With MS-PBEl, we obtain for Ni3Al [Pmmn] a density of states N(E) averaged over approximately EF ± 0.2 eV of 1.237 states/eV per atom.
Calculations on Ti6CuGa2(10-10) [P-62m] (12.6 Å slab) with PBEsol yield a density of states N(E) averaged over approximately EF ± 0.2 eV of 1.340 states/eV per atom.
Calculations on TiNb4(100) [C2/m] (20.2 Å slab) with r2SCAN yield a density of states N(E) averaged over approximately EF ± 0.2 eV of 1.306 states/eV per atom.
Calculations on RuNi(11-20) [P3m1] (6.6 Å slab) with r2SCAN yield a density of states N(E) averaged over approximately EF ± 0.2 eV of 1.659 states/eV per atom.
With PBEsol, we obtain for HgBi2(10-10) [P-3m1] (15.6 Å slab) a density of states N(E) averaged over approximately EF ± 0.2 eV of 0.442 states/eV per atom.
Calculations on Y2Pd6B [R-3m] with PBEsol yield a density of states N(E) averaged over approximately EF ± 0.2 eV of 0.439 states/eV per atom.
Calculations on La4In2O(100) [I4/mmm] (12.2 Å slab) with r2SCAN+D3(BJ) yield a density of states N(E) averaged over approximately EF ± 0.2 eV of 0.842 states/eV per atom.
Calculations on Pd2NiAu(10-10) [R-3m] (6.4 Å slab) with PBEsol yield a density of states N(E) averaged over approximately EF ± 0.2 eV of 1.365 states/eV per atom, a spin polarization near the Fermi level of -61.15 % and a maximum local spin moment of 0.944 μB.
Calculations on the (110) surface of In2SbSe [P4/mmm] (14.8 Å film) with r2SCAN+D4+SOC yield a density of states N(E) averaged over approximately EF ± 0.2 eV of 0.261 states/eV per atom.
With BEEF-vdW, we obtain for the (110) surface of Ca3CuN2O [P4/mmm] (7.4 Å film) a density of states N(E) averaged over approximately EF ± 0.2 eV of 0.629 states/eV per atom.
Calculations on a (010) slab of TaMoSi (approximately 12 Å in thickness, {100}-oriented in the parent tetragonal frame, vanadium in place of the outermost tantalum) with r2SCAN yield a density of states N(E) averaged over approximately EF ± 0.2 eV of 0.612 states/eV per atom, a spin polarization near the Fermi level of 8.65 % and a maximum local spin moment of 1.925 μB.
With PBEsol, we obtain for MgLaAu2Zn2(10-10) [P-3m1] (3.9 Å slab) a density of states N(E) averaged over approximately EF ± 0.2 eV of 0.614 states/eV per atom.
With HSE06, we obtain for ScSbSe(110) [P4/nmm] (10.7 Å slab) a density of states N(E) averaged over approximately EF ± 0.2 eV of 0.352 states/eV per atom.
With r2SCAN, we obtain for the (110) surface of IrGe [Pnma] (6.0 Å film) a density of states N(E) averaged over approximately EF ± 0.2 eV of 0.474 states/eV per atom.
Calculations on SrAuAs [P-6m2] with r2SCAN+rVV10 yield a density of states N(E) averaged over approximately EF ± 0.2 eV of 0.205 states/eV per atom and an average vF of 3.820 10⁵ m/s.
Calculations on TaV2Ru(110) [F-43m] (4.3 Å slab) with r2SCAN (remark: doubtful) yield a density of states N(E) averaged over approximately EF ± 0.2 eV of 0.970 states/eV per atom.
With PBEsol, we obtain for CaAuInGa(100) [C2/m] (10.4 Å slab) (remark: doubtful) a density of states N(E) averaged over approximately EF ± 0.2 eV of 0.380 states/eV per atom.
With PBEsol, we obtain for the (101) surface of La5Zn4Al [P4/mmm] (10.9 Å film) a density of states N(E) averaged over approximately EF ± 0.2 eV of 0.988 states/eV per atom.
Calculations on the (0001) surface of Fe7Co2 [P-3m1] (7.3 Å film) with HSE06 (remark: doubtful: the cells may be in different spin or electronic states, so their differences needn't come from the stated change) yield a density of states N(E) averaged over approximately EF ± 0.2 eV of 0.277 states/eV per atom, a spin polarization near the Fermi level of -3.67 % and a maximum local spin moment of 3.099 μB.
Calculations on the (100) surface of Ti3CoSi2 [Pnnm] (12.6 Å film) with r2SCAN yield a density of states N(E) averaged over approximately EF ± 0.2 eV of 0.574 states/eV per atom, a spin polarization near the Fermi level of 10.36 % and a maximum local spin moment of 1.068 μB.
Calculations on Ta2Rh(101) [I4/mcm] (11.9 Å slab) with r2SCAN yield a density of states N(E) averaged over approximately EF ± 0.2 eV of 0.895 states/eV per atom.
With r2SCAN, we obtain for Co2PtNi4(100) [Imm2] (5.1 Å slab) a density of states N(E) averaged over approximately EF ± 0.2 eV of 0.905 states/eV per atom, a spin polarization near the Fermi level of -66.54 % and a maximum local spin moment of 2.248 μB.
With r2SCAN, we obtain for the (100) surface of TiMo6 [Fmmm] (7.8 Å film) a density of states N(E) averaged over approximately EF ± 0.2 eV of 0.927 states/eV per atom.
Calculations on Ti2Ru(010) [Cmcm] (13.2 Å slab) with r2SCAN yield a density of states N(E) averaged over approximately EF ± 0.2 eV of 1.037 states/eV per atom.
With PBEsol, we obtain for Sc5MnCu4 [P4/mmm] a density of states N(E) averaged over approximately EF ± 0.2 eV of 0.909 states/eV per atom, a spin polarization near the Fermi level of -27.37 % and a maximum local spin moment of 1.662 μB.
Calculations on Sc8C2N3(110) [C2/m] (5.5 Å slab) with r2SCAN yield a density of states N(E) averaged over approximately EF ± 0.2 eV of 0.827 states/eV per atom.
Calculations on CaAu2GaAl(100) [P4/nmm] (8.6 Å slab) with LDA (remark: doubtful) yield a density of states N(E) averaged over approximately EF ± 0.2 eV of 0.399 states/eV per atom.
With r2SCAN, we obtain for a (110) slab of Ti2CO (≈8 Å thick, Ti → V substitution at the outermost Ti sites) a density of states N(E) averaged over approximately EF ± 0.2 eV of 0.343 states/eV per atom, a spin polarization near the Fermi level of 22.92 % and a maximum local spin moment of 1.497 μB.
Calculations on Co3Ge2(10-11) [R-3m] (4.2 Å slab) with PBEsol yield a density of states N(E) averaged over approximately EF ± 0.2 eV of 1.144 states/eV per atom, a spin polarization near the Fermi level of -45.23 % and a maximum local spin moment of 1.460 μB.
With r2SCAN, we obtain for the (11-20) surface of CaYPd4Al2 [P-6m2] (8.6 Å film) a density of states N(E) averaged over approximately EF ± 0.2 eV of 0.493 states/eV per atom.
Calculations on CoNi2Cu(100) [I4/mmm] (3.5 Å slab) with r2SCAN yield a density of states N(E) averaged over approximately EF ± 0.2 eV of 1.078 states/eV per atom, a spin polarization near the Fermi level of -70.25 % and a maximum local spin moment of 2.068 μB.
With rev-vdW-DF2, we obtain for the (10-11) surface of TiAg2 [P6/mmm] (8.9 Å film) a density of states N(E) averaged over approximately EF ± 0.2 eV of 1.107 states/eV per atom.